Q: What does r2SCAN with semicore states give for an In atom (bonded to 5 O at 2.05 to 2.23 Å) in amorphous In-Ga-Zn oxide (In:Ga:Zn = 1:1:4) (defect-free, quenched sample 3) (remark: such values missed their lab check, which had only other elements; a learned potential made the glass; the sign means little, as η is near 1)?
A: The quadrupole coupling C_Q of ¹¹⁵In is 278 MHz.

Task: estimate the r2SCAN meta-GGA result for an In atom (bonded to 5 O at 2.03 to 2.15 Å) in amorphous InGaZnO4 of low density (5.53 g/cm³) (defect-free, quenched sample 5) (remark: such values missed their lab check, which had only other elements; a learned potential made the glass).
Answer: quadrupole coupling C_Q of ¹¹⁵In 325 MHz and field-gradient asymmetry η 0.62

Task: estimate the r2SCAN meta-GGA result for an In atom (bonded to 5 O; 3.63 Å from the defect) at an O vacancy holding one H (charge -1; as H on metal; the missing O was bonded to 4 In; nearest metals In at 1.9 Å, In at 2.1 Å, In at 2.3 Å, In at 2.6 Å and Zn at 3.1 Å) in amorphous In-Zn oxide (In:Zn = 1:1) (remark: such values missed their lab check, which had only other elements; a learned potential made the glass; it may ionize in a larger cell; metals trap two of the electrons, and in HSE06 such forms are almost never as stable as charge +1).
Answer: quadrupole coupling C_Q of ¹¹⁵In 190 MHz and field-gradient asymmetry η 0.53

Q: What does HSE06 on r2SCAN geometries give for an In atom (bonded to 6 O at 2.10 to 2.30 Å) in amorphous-phase In2O3 (undefected host, quenched structure no. 3) (remark: such values missed their lab check, which had only other elements; a learned potential made the glass)?
A: The quadrupole coupling C_Q of ¹¹⁵In is -222 MHz.

Task: estimate the LAK on r2SCAN geometries result for an In atom (bonded to 6 O; 2.61 Å from the defect) at interstitial H (charge -1; as a hydroxyl; nearest metals Zn at 2.0 Å, Zn at 2.2 Å, Zn at 2.6 Å, In at 2.6 Å and Zn at 2.7 Å) in non-crystalline In-Zn oxide of metal composition In:Zn = 1:3 (remark: such values missed their lab check, which had only other elements; a learned potential made the glass; it may ionize in a larger cell; metals trap two of the electrons, and in HSE06 such forms are almost never as stable as charge +1).
Answer: quadrupole coupling C_Q of ¹¹⁵In 171 MHz

Q: What does HSE06 on r2SCAN geometries give for an In atom (bonded to 5 O; 2.23 Å from the defect) at an O vacancy (charge +2; the missing O was bonded to 2 In and 2 Zn; nearest metals In at 2.2 Å, Zn at 2.3 Å, Zn at 2.4 Å, In at 2.6 Å and Zn at 3.4 Å) in non-crystalline In-Zn oxide of metal composition In:Zn = 1:2 (remark: such values missed their lab check, which had only other elements; a learned potential made the glass; includes a lasting rearrangement of the glass)?
A: The quadrupole coupling C_Q of ¹¹⁵In is -199 MHz.

Task: estimate the r2SCAN with semicore states result for an In atom (bonded to 5 O at 2.05 to 2.25 Å) in a-InGaZnO (In:Ga:Zn = 4:2:3) (undefected host, quenched structure no. 1) (remark: such values missed their lab check, which had only other elements; a learned potential made the glass).
Answer: quadrupole coupling C_Q of ¹¹⁵In -230 MHz

Q: What does LAK on r2SCAN geometries give for an In atom (bonded to 4 O and 1 H; to 5 O without the defect; 1.95 Å from the defect) at interstitial H (charge -1; as H on metal; nearest metals In at 1.9 Å, In at 1.9 Å, In at 2.4 Å, Zn at 2.7 Å and In at 3.0 Å) in amorphous In-Ga-Zn oxide (In:Ga:Zn = 10:1:1) (remark: such values missed their lab check, which had only other elements; a learned potential made the glass; usually not the lowest form at this charge)?
A: The quadrupole coupling C_Q of ¹¹⁵In is 298 MHz.